First-principles data

According to PET-MAD, a (001)-oriented surface of ZrGeSb (P4/nmm, No. 129) has an E_ads(NH3, molecular) (MLIP energies and geometries) of -0.63 eV.